Task: estimate the DFT (r2SCAN) result for Ni3GeSi2 (Pm) (+2% uniaxial strain along [001]).
Answer: longest center-to-vertex distance in the Ni coordination polyhedron 2.758 Å and average transverse strain -0.904 %

Q: What does DFT (r2SCAN) give for α-C2SiTi3?
A: The DOS within ~0.4 eV of E_F is 0.303 states/eV per atom.

Q: What does DFT (PBEsol) give for CNRuTi (#186) (at 2 GPa)?
A: The DOS within ~0.2 eV of E_F is 0.448 states/eV per atom.

Task: estimate the LAK result for Ba2O9SrTi3 (#65) (+1.2% strain applied along the [100] axis).
Answer: calculated smallest valence-to-conduction band gap at the same k-point 2.551 eV

Task: estimate the SCAN result for O4SiSn (#65) (-1% (001) biaxial strain).
Answer: cell volume per atom 9.7 Å³ per atom

Q: What does WC give for alpha-quartz beryllium fluoride (-0.75% (0001) biaxial strain)?
A: The calculated energy band gap is 8.55 eV.

Q: What does PET-MAD-S 1.6 (machine-learned potential) give for HgMg5Se2Te4 (#156)?
A: The cell volume per atom is 31.5 Å³ per atom.

Task: estimate the SevenNet-l3i5 (machine-learned potential) result for Ba2NbO6Zr (#123).
Answer: arithmetic mean of the Voigt and Reuss shear moduli 76.30 GPa, Young's modulus (Voigt–Reuss–Hill average) 195.8 GPa, C11 284.2 GPa, C12 86.28 GPa, C13 84.12 GPa and C33 276.7 GPa